Simulation summary

Crystal, Symmetry, Method, Result
CuPtF6, Cc, HSE06, size of the largest magnetic moment inside any copper atomic sphere 0.84 Bohr magnetons
CsCuAuBr6, P1, r2SCAN+rVV10, atomic volume 32 Å3/atom
SrMnF4, I41/a, r2SCAN+U, computed minimum direct energy gap 4.72 eV
lithium yttrium tungstate (LiYW2O8), P2/c, r²SCAN, average Li Bader charge 0.92 e; average Y Bader charge 2.33 e; average W Bader charge 3.10 e; average O Bader charge -1.18 e
LaTiTaO6, Pna21, r²SCAN, "n(Ta 5d) per atom summed over filled states 2.3; tantalum 5d band centre (filled states only, valence band top at zero) -3.40 eV; n(O 2p) per atom summed over filled states 4.8; oxygen 2p band centre (filled states only, valence band top at zero) -1.99 eV"
Sc2ZnIn3, Fmmm, r²SCAN, zinc electric field gradient (V_zz) 3.41 ×10²¹ V/m²; Zn-site field-gradient asymmetry parameter 0.02; unsigned quadrupole coupling constant (QCC) of Zn 10.1 MHz; frequency of the uppermost Zn NQR line 3.02 MHz
RbSeO2F, P21/m, r²SCAN, electron effective mass m_n* (density of states) 4.1 m_e; effective density of states in the conduction band at room temperature 2.1e+20 per cm³; ΔE to next CB 0.04 eV; effective mass of holes 4.5 m_e; hole DOS effective mass 6.4 m_e; valence band effective density of states N_v at room temperature 4.1e+20 per cm³
La2YCo2B2N3, I4/mmm, r²SCAN, magnetic moment per atom 0.0 Bohr magnetons per atom
La2GaSi3, Imm2, r²SCAN, average La Bader charge 1.42 e; average Ga Bader charge -0.52 e; average Si Bader charge -0.77 e
Y2NiSb4, P-4m2, r2SCAN+rVV10, n(Y 4d) per atom summed over filled states 2.2; DOS-weighted average of E − E_F over occupied Y 4d states -2.58 eV; n(Ni 3d) per atom summed over filled states 8.9; DOS-weighted average of E − E_F over occupied Ni 3d states -2.08 eV; n(Sb 5s) per atom summed over filled states 1.6; DOS-weighted average of E − E_F over occupied Sb 5s states -9.43 eV
thallium tin trichloride (TlSnCl3), Cmcm, r2SCAN+rVV10, hole effective mass along the c axis 0.36 m_e; hole effective mass along a 0.84 m_e; hole effective mass along the b axis 1.6 m_e
CaHfTiPt2, I-4m2, r²SCAN, "plasma frequency 2.82 eV; root-mean-square Fermi velocity 3.76 ×10⁵ m/s; electrical resistivity times electron MFP 25.3 ×10⁻¹⁶ Ω m²; smallest intraband plasma frequency 2.59 eV; ω_p,max 3.23 eV; ρλ along the most favorable axis 18.5 ×10⁻¹⁶ Ω m²"
Ti2RuPt, Cmcm, r²SCAN, DOS at the Fermi level 0.68 per eV per atom
NiRuZnAl, Pmmm, r²SCAN, formation enthalpy -0.4 eV atom⁻¹
SrZrSi2O7, C2, r²SCAN, average Bader volume per Sr atom 16.6 Å3; average Bader volume per Zr atom 10.4 Å3; average Bader volume per Si atom 2.8 Å3; average Bader volume per O atom 15.6 Å3
LaPtAl, Pbcm, r²SCAN, La 5d projected DOS at the Fermi level (states/eV per La atom) 0.91; La 4f projected DOS at the Fermi level (states/eV per La atom) 0.10; Pt 5d projected DOS at the Fermi level (states/eV per Pt atom) 0.20; Al 3p projected DOS at the Fermi level (states/eV per Al atom) 0.35